FeZn2Al3 [R-3c]
functional: DFT (PBE)
volume: 14.2 Å³ per atom